1. α-cristobalite SiO$_{2}$(101) surface with 4.9 single silanol groups per nm², band of the antisymmetric Hf-Cl stretch of Cl bonded to Hf (one mode per cell) at the reacting site before the step O-HfCl3* + H2Se → O-HfCl2(SeH)* + HCl (earlier: HfCl4 binds at O-H and loses Cl as HCl), supercell cross-section 1.6 nm²: PBEsol mean length of the stretching bonds 2.369 Å